interstitial B at the (103)[010] symmetric tilt grain boundary in C11b WSi2, one solute atom per 1.00 nm²; GGA-PBEsol (remark: not checked against measurements); E_seg at the most stable site, relative to a bulk WSi2 interstitial site (negative = bound) -1.49 eV
zircon-type ZrSiO4, fluorine interstitial (F(i)); r²SCAN (remark: this charge state isn't settled); nearest-neighbor F-Si distance (charge state +2) 1.64 Å
aqueous conversion of [Pb(C2H3O2)(OH)(H2O)] (roughly seesaw, singlet, ligand bound by 2 carboxyl O) to [Pb(C2H3O2)(OH)] (trigonal pyramidal, singlet, ligand bound by 2 carboxyl O), balanced by liquid water; ligand, in any protonation state: acetate; LC-ωPBE-D3(BJ)/SMD//B3LYP-D4 with no outer waters (remark: not checked against measurements); ΔG° at 25 °C -3.5 kJ mol⁻¹
gaseous TiCp(OH)3, name: (cyclopentadienyl)trihydroxotitanium; G0W0@ωB97X-D3(BJ)//ωB97X-D3(BJ) (remark: not checked against measurements); binding energy of the occupied level numbered 7 from the HOMO, degenerate sets counted once 13.7 eV; binding energy of the occupied level numbered 8 from the HOMO, degenerate sets counted once 14.2 eV; binding energy of the occupied level numbered 9 from the HOMO, degenerate sets counted once 15.5 eV; binding energy of the occupied level numbered 10 from the HOMO, degenerate sets counted once 16.1 eV; binding energy of the occupied level numbered 11 from the HOMO, degenerate sets counted once 18.0 eV; binding energy of the occupied level numbered 12 from the HOMO, degenerate sets counted once 18.4 eV
a free-standing (101) film of 10 cation layers cut from rutile (P42/mnm) GeO2, bare; one-shot HSE06 on r2SCAN+rVV10 orbitals and geometries (remark: not checked against measurements); surface energy σ (mean of both faces) 1.61 J/m^2; energy relative to bulk rutile (P42/mnm) 233.1 meV per cation
GaSb (space group No. 216), struck Sb lattice atom, bonded to 4 Ga, 144-atom cell at 0 K, kicked about 3° off [111], 68° from pointing at a bonded neighbour, on a line that passes 2.3 Å from the Ga atom 4.5 Å ahead; r2SCAN molecular dynamics; maximum displacement of the primary knock-on atom after a recoil of 14.3 eV 5.84 Å
protolytic elimination of HBr from SiBrI3 + HI to form SiI4 in the gas phase; transition-state theory with Eckart tunneling on ωB97M-V//ωB97X-D3(BJ) (remark: this method missed its lab check on rates); log₁₀ of the rate coefficient in cm³ molecule⁻¹ s⁻¹ at 100 °C in the high-pressure limit -38.9; log₁₀ of the rate coefficient in cm³ molecule⁻¹ s⁻¹ at 200 °C in the high-pressure limit -33.5; log₁₀ of the rate coefficient in cm³ molecule⁻¹ s⁻¹ at 300 °C in the high-pressure limit -29.9; log₁₀ of the rate coefficient in cm³ molecule⁻¹ s⁻¹ at 400 °C in the high-pressure limit -27.4
bare AlN(10-10), Cl atom (bonded to Si, and to Al of the surface; one of 2 alike) of intact adsorbed Si2Cl6, coverage 1.08 per nm²; r2SCAN+rVV10 (remark: at best metastable, as a reacted form is lower); interatomic distance between bonded Cl and Si atoms 2.08 Å; Cl–Al bond length to the surface 2.58 Å; height z (z = 0 at the top heavy atom of the adsorbate-free surface) 2.3 Å
anatase (TiO2), cobalt substituting for titanium (Co(Ti)), net spin 2 μB at charge +1 and 1 μB at charge 0; DD-r2SCAN (remark: the same atoms are lower as another defect; a lower electronic state was found; the host also self-traps holes; such values missed their lab check); Eem for hole capture at q = 0 (vertical, if radiative) 0.10 eV; vertical photoionisation energy for hole release from charge state +1 2.34 eV
pristine (111) facet of Al, ordered monolayer of the thiol C12H10S (R-SH → RS* + ½ H2, R = biphenyl-4-yl), 4.84 molecules per nm², 2 per cell; rev-vdW-DF2 (remark: this kind of calculation missed its lab check; such tilts were far too large); average cant angle of the tails, measured from the surface normal 21.5 °
NbSi2 (space group P6222), B migration by the interstitial mechanism, at the highest saddle for diffusion within the (001) plane, B next to 2 Si and 1 Nb, host Si displaced off the lattice sites; r²SCAN; shortest B-Si interatomic distance 1.89 Å; shortest B-Nb interatomic distance 2.21 Å; off-centre distance of boron from the closest ideal silicon site (vacated) 0.79 Å; B hop length 2.41 Å
amorphous Ga-Zn-O with Ga:Zn = 5:1, O atom (bonded to 2 Ga and 1 Zn; 3.19 Å from the defect) at interstitial H (charge -1; as H on metal; nearest metals Zn at 1.6 Å, Ga at 1.7 Å, Ga at 3.0 Å, Ga at 3.1 Å and Ga at 3.6 Å); r²SCAN (remark: not checked against measurements; a learned potential made the glass; usually not the lowest form at this charge; without the cell's charged background, about 0.2 eV higher per unit of positive charge; with the core hole its sign may differ); O 1s BE shift (initial state only) vs. mean O BE of the defect-free film -0.52 eV; ΔEB(O 1s, initial state) with respect to the same site in the defect-free cell 0.00 eV
amorphous Ga-Zn-O with Ga:Zn = 1:5, O atom (bonded to 4 Zn; 3.81 Å from the defect) at an O vacancy with one H 2.3 Å away (charge -1; as H on metal; the missing O was bonded to 2 Ga and 1 Zn; the metals nearest to the vacant site are Ga at 1.6 Å, Ga at 1.8 Å, Zn at 2.5 Å, Zn at 2.9 Å and Zn at 3.3 Å); r²SCAN (remark: not checked against measurements; a learned potential made the glass; metals trap two of the electrons, and in HSE06 such forms are almost never as stable as charge +1; without the cell's charged background, about 0.2 eV higher per unit of positive charge; with the core hole its sign may differ); O 1s BE shift (initial state only) vs. mean O BE of the defect-free film -0.13 eV; ΔEB(O 1s, initial state) with respect to the same site in the defect-free cell 0.01 eV
reduced-density amorphous InGaZnO4 (ρ = 4.75 g cm⁻³), O atom (bonded to 3 In; 2.42 Å from the defect) at two interstitial H from a split H2 (charge 0; as one H on metal and a hydroxyl; the metals nearest to either H are Zn at 1.9 Å, In at 1.9 Å, Ga at 2.4 Å, In at 2.5 Å and Zn at 3.2 Å); r²SCAN (remark: not checked against measurements; a learned potential made the glass; with the core hole its sign may differ); O 1s BE shift (initial state only) vs. mean O BE of the defect-free film 0.82 eV; ΔEB(O 1s, initial state) with respect to the same site in the defect-free cell 0.59 eV
amorphous In-Ga-Zn-O (In:Ga:Zn = 1:3:2), 96 O atoms, defect-free, quenched sample 8; r²SCAN (remark: not checked against measurements; a learned potential made the glass); atom-to-atom spread (1σ) of the initial-state O 1s shift 0.35 eV; lowest initial-state O 1s BE shift relative to the site average -0.99 eV; highest initial-state O 1s core-level shift (CLS) with respect to the atoms' mean binding energy 1.01 eV
bixbyite Y2O3(111) fluorinated to 9.3 F nm⁻², etch step *YF2 + *O + HF(g) + H2O(g) → *YF2-F + *O-H + H2O(g) (HF splitting its H-F bond over YF2 and O, with H2O as the proton's relay), at a site with one Y that starts bonded to O at 2.20, O at 2.22, O at 2.28, O at 2.33, F at 2.29 and F at 2.38 Å, 1.94 nm² cell; HSE06-D3(BJ)//r2SCAN+rVV10 (remark: not checked against measurements; no saddle was found; the barrier from the intact adsorbed state is unknown; the surface has many forms, and lower ones may exist); largest forward energy span between any two states of the reaction profile, including desorption 0.58 eV